{"formula": "Rh(CO)_ads → Rh_ads + CO_ads on rhodium (100)", "xc": "optB88-vdW//rev-vdW-DF2", "remark": "the same calculation in rev-vdW-DF2 missed its lab check", "ETS − EIS, with the adsorbed reactant as initial state [eV]": 0.17}
{"formula": "cubic Sc2O3", "sg": "Ia-3, No. 206", "case": "(N_O + Zr_Sc) complex, most stable geometry for each charge state", "xc": "DD-r2SCAN", "remark": "not checked against measurements", "V_rel (q = 0) [Å^3]": 3.6, "minimum dE_f/dε over defect orientations for biaxial tensile strain in the (001) plane, charge state 0 [meV/%]": -52, "max. slope of formation energy vs. (001) biaxial tensile strain across orientational variants of the defect, charge 0 [meV/%]": -43, "strain derivative of the defect formation energy for uniaxial stress along [110] (tensile strain positive), charge state 0, minimum over defect orientations [meV/%]": -31, "dE_f/dε for uniaxial stress ∥ [110] (ε > 0 in tension, q = 0, max. over orientations) [meV/%]": -8}